compound	space group	system	method	remark	result
MnNi3Ga2	P-3m1	(10-10) surface plane, 10.5 Å slab	DFT (PBEsol)	-	workfunction 4.8 eV
Co2Au10In3Sn	Cm	-	r2SCAN meta-GGA	doubtful	ΔEf 0.0 eV/atom
dihafnium silicide	I4/mcm	Ag substitutional on Hf (Ag_Hf), 1-in-16 replacement	r2SCAN meta-GGA	-	density of states N(E) averaged over approximately EF ± 0.4 eV 0.527 states/eV per atom
lithium nickel phosphate	Cmcm	Sb substitutional on P (Sb_P), 1-in-6 replacement	mBEEF	-	total spin magnetic moment of the cell 12 μ_B; maximum spin magnetic moment on a single atom 1.721 μ_B